First-principles data

Task: estimate the DFT-r2SCAN result for BaNdCo₂O₅ [P4/mmm].
Answer: mean combined spin moment of each Co atom and the polarization it induces 2.63 μB

Task: estimate the DFT-r2SCAN result for Nb₂Mn₃Co [R3̄m].
Answer: minimum Mn–Co interatomic distance 2.44 angstrom and minimum Nb–Mn interatomic distance 2.86 angstrom